Simulation summary

Q: What does HSE06 on r2SCAN geometries give for a Zn atom (bonded to 4 O at 1.92 to 2.07 Å) in amorphous InGaZnO_x (In/Ga/Zn molar ratio 1/3/6) (pristine, quenched model 4) (remark: such values missed their lab check; a learned potential made the glass)?
A: The electric quadrupole interaction constant C_Q(⁶⁷Zn) is 19.1 MHz.

Q: What does DFT-r2SCAN give for a Zn atom (bonded to 4 O at 1.94 to 2.04 Å) (the highest in coupling of 3 such) in low-density amorphous InGaZnO$_4$ (5.53 g/cm³) (pristine, quenched model 1) (remark: such values missed their lab check; a learned potential made the glass)?
A: The electric quadrupole interaction constant C_Q(⁶⁷Zn) is 22.5 MHz and the η$_Q$ is 0.75.

Q: What does LAK on r2SCAN geometries give for a Zn atom (bonded to 4 O; 3.65 Å from the defect) at an O vacancy holding two H (charge 0; as two H on metals; the missing O was bonded to 1 In, 1 Ga and 1 Zn; nearest metals Zn at 1.5 Å, Ga at 2.0 Å, In at 2.2 Å, Ga at 2.8 Å and Zn at 3.7 Å) in amorphous InGaZnO_x (In/Ga/Zn molar ratio 2/1/1) (remark: such values missed their lab check; a learned potential made the glass)?
A: The electric quadrupole interaction constant C_Q(⁶⁷Zn) is -37.3 MHz.

Q: What does DFT-r2SCAN give for a Zn atom (bonded to 4 O; 2.78 Å from the defect) at an O vacancy (charge 0; the missing O was bonded to 1 In, 1 Ga and 2 Zn; nearest metals Ga at 1.7 Å, In at 1.8 Å, Zn at 1.9 Å, Zn at 2.8 Å and Zn at 2.9 Å) in amorphous InGaZnO_x (In/Ga/Zn molar ratio 5/1/6) (remark: such values missed their lab check; a learned potential made the glass)?
A: The electric quadrupole interaction constant C_Q(⁶⁷Zn) is 25.7 MHz and the η$_Q$ is 0.79.

Q: What does HSE06 on r2SCAN geometries give for a Zn atom (bonded to 5 O; to 4 O without the defect; 3.63 Å from the defect) at interstitial H (charge -1; as a hydroxyl; nearest metals Ga at 2.2 Å, Zn at 2.2 Å, Ga at 2.5 Å, Zn at 2.6 Å and In at 3.1 Å) in amorphous InGaZnO_x (In/Ga/Zn molar ratio 4/2/3) (remark: such values missed their lab check; a learned potential made the glass; metals trap two of the electrons, and in HSE06 such forms are almost never as stable as charge +1; includes a lasting rearrangement of the glass)?
A: The electric quadrupole interaction constant C_Q(⁶⁷Zn) is 24.2 MHz.

Q: What does DFT-r2SCAN give for a Zn atom (bonded to 3 O and 1 H; to 4 O without the defect; 1.77 Å from the defect) at an O vacancy holding two H (charge +2; as one H on metal and a hydroxyl; the missing O was bonded to 4 Zn; nearest metals Zn at 2.1 Å, Zn at 2.2 Å, Zn at 2.3 Å, Zn at 2.8 Å and Zn at 3.7 Å) in Ga-Zn-O in the amorphous phase (Ga:Zn at. ratio 1:5) (remark: such values missed their lab check; a learned potential made the glass)?
A: The electric quadrupole interaction constant C_Q(⁶⁷Zn) is -21.7 MHz and the η$_Q$ is 0.15.

Task: estimate the LAK on r2SCAN geometries result for a Zn atom (with a share of the trapped electrons; neighbours O at 1.87, 2.00 and 2.49 Å; nearest metal Zn at 2.48 Å; 1.58 Å from the defect) at an O vacancy holding one H (charge -1; as H on metal; the missing O was bonded to 1 In, 1 Ga and 2 Zn; nearest metals Zn at 1.6 Å, In at 1.6 Å, Zn at 2.1 Å, Zn at 2.4 Å and Ga at 2.9 Å) in amorphous In-Ga-Zn oxide (In:Ga:Zn = 1:1:4) (remark: such values missed their lab check; a learned potential made the glass; it may ionize in a larger cell; metals trap two of the electrons, and in HSE06 such forms are almost never as stable as charge +1).
Answer: electric quadrupole interaction constant C_Q(⁶⁷Zn) 40.4 MHz and η$_Q$ 0.50

Task: estimate the HSE06 on r2SCAN geometries result for a Zn atom (bonded to 4 O at 1.98 to 2.05 Å) in In-Zn-O in the amorphous phase (In:Zn at. ratio 1:3) (pristine, quenched model 2) (remark: such values missed their lab check; a learned potential made the glass).
Answer: electric quadrupole interaction constant C_Q(⁶⁷Zn) -14.3 MHz

Q: What does LAK on r2SCAN geometries give for a Zn atom (bonded to 4 O at 1.92 to 2.08 Å) in amorphous InGaZnO_x (In/Ga/Zn molar ratio 1/2/1) (pristine, quenched model 4) (remark: such values missed their lab check; a learned potential made the glass)?
A: The electric quadrupole interaction constant C_Q(⁶⁷Zn) is -16.0 MHz.

Task: estimate the LAK on r2SCAN geometries result for a Zn atom (bonded to 3 O; to 4 O without the defect; 1.61 Å from the defect) at an O vacancy (charge 0; the missing O was bonded to 1 Ga and 2 Zn; nearest metals Ga at 1.5 Å, Zn at 1.6 Å, Zn at 2.0 Å, Zn at 3.5 Å and Zn at 3.6 Å) in amorphous In-Ga-Zn oxide (In:Ga:Zn = 1:1:2) (remark: such values missed their lab check; a learned potential made the glass).
Answer: electric quadrupole interaction constant C_Q(⁶⁷Zn) 18.6 MHz

Task: estimate the DFT-r2SCAN result for a Zn atom (bonded to 4 O at 1.93 to 2.05 Å) in amorphous InGaZnO_x (In/Ga/Zn molar ratio 2/2/1) (pristine, quenched model 5) (remark: such values missed their lab check; a learned potential made the glass).
Answer: electric quadrupole interaction constant C_Q(⁶⁷Zn) -11.4 MHz and η$_Q$ 0.64

Task: estimate the HSE06 on r2SCAN geometries result for a Zn atom (bonded to 5 O; 2.64 Å from the defect) at interstitial H (charge +1; as a hydroxyl; nearest metals Ga at 2.4 Å, Zn at 2.5 Å, Zn at 2.6 Å, Ga at 2.8 Å and Zn at 3.1 Å) in Ga-Zn-O in the amorphous phase (Ga:Zn at. ratio 1:2) (remark: such values missed their lab check; a learned potential made the glass).
Answer: electric quadrupole interaction constant C_Q(⁶⁷Zn) 35.2 MHz

Q: What does DFT-r2SCAN give for a Zn atom (bonded to 4 O; 2.62 Å from the defect) (the higher in coupling of 2 such) at interstitial H (charge +1; as a hydroxyl; nearest metals Zn at 2.5 Å, Zn at 2.6 Å, Zn at 2.6 Å, Zn at 2.7 Å and Zn at 2.7 Å) in In-Zn-O in the amorphous phase (In:Zn at. ratio 1:1) (remark: such values missed their lab check; a learned potential made the glass; the structure isn't a minimum in HSE06; includes a lasting rearrangement of the glass)?
A: The electric quadrupole interaction constant C_Q(⁶⁷Zn) is 23.5 MHz and the η$_Q$ is 0.38.

Q: What does DFT-r2SCAN give for a Zn atom (bonded to 4 O; 3.89 Å from the defect) at an O vacancy (charge +2; the missing O was bonded to 2 Ga and 1 Zn; nearest metals Ga at 1.9 Å, Ga at 2.0 Å, Zn at 2.2 Å, Zn at 3.1 Å and Ga at 3.2 Å) in Ga-Zn-O in the amorphous phase (Ga:Zn at. ratio 1:1) (remark: such values missed their lab check; a learned potential made the glass)?
A: The electric quadrupole interaction constant C_Q(⁶⁷Zn) is 27.7 MHz and the η$_Q$ is 0.64.

Q: What does LAK on r2SCAN geometries give for a Zn atom (neighbours O at 1.90, 1.90 and 1.94 Å; nearest metal Zn at 2.97 Å; 2.58 Å from the defect) at an O vacancy (charge +2; the missing O was bonded to 2 Ga and 1 Zn; nearest metals Zn at 2.6 Å, Ga at 2.9 Å, Ga at 3.0 Å, Ga at 3.1 Å and Ga at 3.2 Å) in amorphous Ga-Zn oxide (Ga:Zn = 2:1) (remark: such values missed their lab check; a learned potential made the glass)?
A: The electric quadrupole interaction constant C_Q(⁶⁷Zn) is 47.7 MHz and the η$_Q$ is 0.09.

Task: estimate the LAK on r2SCAN geometries result for a Zn atom (bonded to 4 O; 3.73 Å from the defect) at interstitial H (charge +1; as a hydroxyl; nearest metals Zn at 2.4 Å, Zn at 2.5 Å, Zn at 2.5 Å, Zn at 2.6 Å and Zn at 2.7 Å) in In-Zn-O in the amorphous phase (In:Zn at. ratio 1:5) (remark: such values missed their lab check; a learned potential made the glass; includes a lasting rearrangement of the glass).
Answer: electric quadrupole interaction constant C_Q(⁶⁷Zn) 18.3 MHz

Q: What does LAK on r2SCAN geometries give for a Zn atom (bonded to 5 O at 1.96 to 2.21 Å) in amorphous InGaZnO_x (In/Ga/Zn molar ratio 3/1/2) (pristine, quenched model 6) (remark: such values missed their lab check; a learned potential made the glass)?
A: The electric quadrupole interaction constant C_Q(⁶⁷Zn) is -18.9 MHz.

Task: estimate the HSE06 on r2SCAN geometries result for a Zn atom (bonded to 4 O; 3.28 Å from the defect) at an O vacancy (charge +2; the missing O was bonded to 1 In and 3 Zn; nearest metals In at 2.3 Å, Zn at 2.4 Å, Zn at 2.5 Å, Zn at 2.7 Å and Zn at 3.3 Å) in In-Zn-O in the amorphous phase (In:Zn at. ratio 1:2) (remark: such values missed their lab check; a learned potential made the glass).
Answer: electric quadrupole interaction constant C_Q(⁶⁷Zn) 9.5 MHz